Simulation summary

## the reaction WOCl4(g) + 2 SiCl4(g) + 7 H2(g) → WSi2(s) + 12 HCl(g) + H2O(g)
CCSD(T) with measured sublimation enthalpies and rev-vdW-DF2's formation energy of the solid results
enthalpy of reaction at 298 K: 5.32 eV

## α-quartz SiO2(10-10) covered with vicinal silanols at a density of 7.6 nm⁻², band of the rock of CH3 bonded to Si (mixed with the antisymmetric Si-C stretch of CH3 bonded to Si; the 2nd highest in wavenumber of 3 such; 2 modes per cell) at the reacting site after the step O-H* + SiMe3(NMe2) → O-SiMe3* + HNMe2, supercell cross-section 1.3 nm²
r2SCAN+rVV10 results
remark: such values missed their lab check in r2SCAN+rVV10; the product may have lower forms
harmonic frequency ω of the band's lowest-frequency mode: 767 cm-1
harmonic wavenumber of the highest mode in the band: 771 cm-1

## nitrided SiO2 film on the Si(001) substrate, O atom (bonded to 2 Si at 1.59 to 1.71 Å with an angle of 144°; 3.0 Å from the defect's centre; 1.6 Å into the amorphous SiO2 from the interface) at a regular Si-Si bond with added N (charge -1; 1.0 Å into the Si from the interface) in a stack
PBEsol ΔSCF on HSE06 geometries results
remark: atoms' shifts narrowly missed their lab check; one small model of the interface
ΔE_B(O 1s) referenced to the average line position inside the a-SiO2 layer without the defect: -1.72 eV
O 1s ΔBE (initial-state part, ref. mean BE inside a-SiO2 without the defect): -1.09 eV
screening contribution to the O 1s binding-energy shift with respect to the average inside the a-SiO2 without the defect: -0.63 eV

## H atom in an interstitial position near the boundary between orthorhombic HfO2(100) and amorphous SiO2, on the a-SiO2 side, 1.5 Å from interface 2, bonds: 1 O at charge +1, 1 Hf and 1 Si at charge -1
HISS results
remark: one site in one model; shallow levels aren't counted; its depth differs with its charge
lowest-formation-energy charge state at the VBM of orthorhombic HfO2: 1 e
lowest-energy charge state with the Fermi level at the conduction-band minimum of orthorhombic HfO2: -1 e